First-principles data

NaNiVO4 (space group R-3) by r²SCAN+U → largest atomic moment 1.68 μB, magnetisation 0.00 T, lead of parallel spins over the best other order -24 meV per magnetic atom
tetragonal Co2 K1 N2 Th1 (space group P42/mcm) by DFT (r2SCAN) (remark: the magnetic order is undecided) → largest atomic moment 1.56 μB, magnetisation 0.36 T, size of the spin polarisation at Fermi level 85 %, lead of parallel spins over the best other order 2 meV per magnetic atom
monoclinic Gd1 Hg10 Li1 S8 Se4 (space group Pc) by r²SCAN+rVV10 (remark: the magnetic order is undecided) → largest atomic moment 6.97 μB, magnetisation 0.13 T, lead of parallel spins over the best other order 0.0 meV per magnetic atom
tetragonal I1 Mn2 Pd7 (space group I4/mmm) by DFT (r2SCAN) → largest atomic moment 4.22 μB, magnetisation 0.00 T, size of the spin polarisation at Fermi level 16 %, lead of parallel spins over the best other order -43 meV per magnetic atom
hexagonal Co1 Ga3 Ni2 Ti3 (space group P-62c) by DFT (r2SCAN) → largest atomic moment 0.99 μB, magnetisation 0.00 T, size of the spin polarisation at Fermi level 0.00 %, lead of parallel spins over the best other order -19.6 meV per magnetic atom
orthorhombic Ni6 Pt5 Ru1 (space group Pmmm) by DFT (r2SCAN) → largest atomic moment 1.77 μB, magnetisation 0.70 T, size of the spin polarisation at Fermi level 62 %, lead of parallel spins over the best other order 35 meV per magnetic atom
rhombohedral B5 Mg2 V1 (space group R-3m) by DFT (r2SCAN) → largest atomic moment 0.83 μB, magnetisation 0.00 T, size of the spin polarisation at Fermi level 0.00 %, lead of parallel spins over the best other order -57 meV per magnetic atom
rhombohedral In1 Ta4 Te8 (space group R3m) by DFT (r2SCAN) (remark: the magnetic order is undecided) → largest atomic moment 0.28 μB, magnetisation 0.03 T
tetragonal Ag1 Hg3 Zr4 (space group I4/mmm) by DFT (r2SCAN) (remark: the magnetic order is undecided) → largest atomic moment 0.48 μB, magnetisation 0.00 T, size of the spin polarisation at Fermi level 0.00 %, lead of parallel spins over the best other order -4 meV per magnetic atom
orthorhombic Cs1 Ta5 Te10 (space group Amm2) by r²SCAN+rVV10 (remark: the magnetic order is undecided) → largest atomic moment 0.48 μB, magnetisation 0.00 T, size of the spin polarisation at Fermi level 0.00 %, lead of parallel spins over the best other order -3 meV per magnetic atom
tetragonal As2 Be16 Cs1 Ni30 (space group P4/mmm) by DFT (r2SCAN) (remark: the magnetic order is undecided) → largest atomic moment 0.86 μB, magnetisation 0.05 T, size of the spin polarisation at Fermi level 18 %, lead of parallel spins over the best other order -1 meV per magnetic atom
tetragonal Ba1 Co8 Mn3 Sb2 Sn3 (space group P4/mmm) by DFT (r2SCAN) → largest atomic moment 3.43 μB, magnetisation 0.00 T, size of the spin polarisation at Fermi level 0.00 %, lead of parallel spins over the best other order -5 meV per magnetic atom
CaEu4C3P2 (space group Pnma) by DFT (r2SCAN) → largest atomic moment 6.75 μB, magnetisation 1.59 T, lead of parallel spins over the best other order 9 meV per magnetic atom
Mn2FeGaAl2 (space group Pmmm) by DFT (r2SCAN) → largest atomic moment 3.26 μB, magnetisation 0.00 T, size of the spin polarisation at Fermi level 0.00 %, lead of parallel spins over the best other order -70 meV per magnetic atom